{"formula": "Ga4Te3Se", "sg": "Pm", "case": "under +1.5% shear between [100] and [010]", "xc": "rVV10", "remark": "without LO-TO splitting", "highest zone-center phonon [cm-1]": 267}